C16H14BrNO4 (No. 4) by r2SCAN+rVV10 => me* 9.40 m₀
CsBaSbF6 (No. 143) by r²SCAN => me* in the ab plane 3.0 m₀, c-axis electron effective mass 0.95 m₀